DFT results

We ran PBEsol on the (100) surface of Sc4Ru3Fe (I4/mmm) (8.9 Å film) (remark: doubtful) and found that its spin polarization P close to the Fermi level is -32.89 %.

We ran r²SCAN on magnesium substituting for silicon in Co2FeSi (Fm-3m) (1 in 8) (remark: doubtful) and found that its spin polarization P close to the Fermi level is 35.08 %.

When the (10-10) surface of Ba3FeSb2O6 (P-3m1) (10.0 Å film) is calculated with r²SCAN (remark: not the ground state; doubtful), the spin polarization P close to the Fermi level is -69.18 %.

We ran r²SCAN on cadmium substituting for platinum in L10 NiPt (6.25% Cd) (remark: doubtful) and found that its spin polarization P close to the Fermi level is -60.33 %, its total spin moment per cell is 18.96 μ_B and its largest on-site spin moment is 0.888 μ_B.